DFT results

Within r2SCAN meta-GGA, orthorhombic Mn2Ir in #65 is found to have a mean atomic volume of 14 Å³/atom.

Within r2SCAN meta-GGA, orthorhombic Ca3Sb in #63 is found to have a ρ of 2.89 g/cc, a formation energy with respect to competing phases of 9 meV per atom, an energy of cohesion of 2.99 eV per atom and a total DOS at the Fermi energy of 0.14 per eV per atom.

triclinic HgZn2In4Se9(01-1) surface in #1 was studied in r²SCAN+rVV10, where its γ_surf equals 0.5 J m-2.

Within r²SCAN+rVV10, ZrO(NO3)2 in P-31c is found to have a total magnetic moment per atom of 0.0 μB/atom.